| Crystal | Space group | Case | Method | Remark | Result |
|---|---|---|---|---|---|
| dinickel silicide | Pnma | neutral $\mathrm{V_{Ni}}$ center, site 4c at 0.17 0.25 0.56, Ni-rich | r2SCAN | - | unrelaxed formation energy 1.39 eV; change of net moment 0.0 μB |
| zinc oxysulfate | P2$_1$/m | $\mathrm{C_{O}}$ center, site 2e at 0.63 0.25 0.26 | HSE06 | - | transition level above valence band (+2/+1) 1.80 eV; transition level below conduction band (+2/+1) 3.82 eV; transition level above valence band (+1/0) 2.32 eV; transition level below conduction band (+1/0) 3.30 eV; transition level above valence band (0/-1) 4.02 eV; transition level below conduction band (0/-1) 1.60 eV |
| Sr$_3$Lu$_2$O$_6$(101) slab | I4/mmm | top layer O, then Lu, from the bulk band edges | HSE06 | - | electron affinity 0.72 eV |
| Pr$_3$Mn$_4$Sn$_4$(100) slab | Immm | top layer Pr$_3$Mn$_4$Sn$_4$, then Pr$_3$Mn$_4$Sn$_4$ | r2SCAN | 4f moments left out | moment within spheres of topmost atoms (Mn) 4.20 μB |
| MoSeS | P-3m1 | F on Se's site, in the growth that favours it most | r2SCAN+rVV10 with HSE06 band edges | - | formation energy with Fermi level in mid gap 1.35 eV |
| CsSmSiS4 | P212121 | Sm on Cs's site | r2SCAN+rVV10 with HSE06 band edges | - | unpaired electrons outside 4f shells (charge +2) 0.00; unpaired electrons outside 4f shells (charge +1) 1; unpaired electrons outside 4f shells (charge 0) 0.00 |
| Ba$_3$V$_2$O$_7$(001) slab | I4/mmm | top layer BaO, then VO$_2$ | r2SCAN+U | The ionisation energy lies outside the usual range, so it may be wrong | moment within spheres of topmost atoms (V) 0.75 μB |
| YGaS$_3$ | Ama2 | $\mathrm{Si_{Ga}}$ center, in the growth that favours it most | r2SCAN+rVV10 with HSE06 band edges | further charges may be stable | formation energy with Fermi level at valence band top (charge +1) -1.41 eV; formation energy with Fermi level at valence band top (charge -1) 4.04 eV |
| CoPtF6 | R-3 | (01-12) surface, ending in F over 2 F, from the bulk band edges | r2SCAN+U | - | ionization potential 8.60 eV |
| BeAlSiO4(OH) | P21/c | (001) surface, ending in H over O, from the bulk band edges | r2SCAN | - | electron affinity 1.69 eV |
| Ag$_3$AsSe$_3$(11$\bar{2}$0) slab | R3c | top layer Ag, then AgSe | r2SCAN | - | surface energy 0.28 J/m² |
| TiTa$_3$O$_6$(21$\bar{3}$4) slab | R$\bar{3}$ | top layer TiTa$_3$O$_6$, then TiTa$_3$O$_6$, from the bulk band edges | HSE06 | - | ionization potential 4.02 eV |